Calculations on maricite-type AgMgVO4 with r2SCAN yield a theoretical density of 4.90 g cm⁻³, a decomposition energy ΔEd (compound minus competing phases) of 11 meV atom⁻¹ and a cohesive energy (E_coh) of 5.17 eV per atom.

With r2SCAN, we obtain for tetragonal UTi4N4 (space group I4/m) a net magnetic moment μ of 0.00 μB/atom.

Calculations on tetragonal La4TaN5 (space group I4) with r2SCAN yield a ΔHf of -1.50 eV per atom.

Calculations on a (110)-oriented cubic GaAl26P27 surface (space group F-43m) with r2SCAN yield a VBM depth below vacuum of 5.95 eV.

With r2SCAN, we obtain for the (100) surface of Na15Ge4 (space group I-43d) an E_surf of 0.38 J m⁻².

Calculations on orthorhombic Fe2Co3Si (space group Cmmm) with r2SCAN, from the Fermi surface yield an average plasma frequency ωp of 5.22 eV.

Calculations on triclinic Bi3Cu4ScW8O32 (space group P-1) with HSE06 yield a net magnetic moment μ of 0.00 μB/atom.

With r2SCAN, we obtain for triclinic Ti11O18 (space group P1) a theoretical density of 4.43 g cm⁻³, a decomposition energy ΔEd (compound minus competing phases) of 23 meV atom⁻¹, a cohesive energy (E_coh) of 6.74 eV per atom and a DOS at the Fermi level of 0.29 per eV per atom.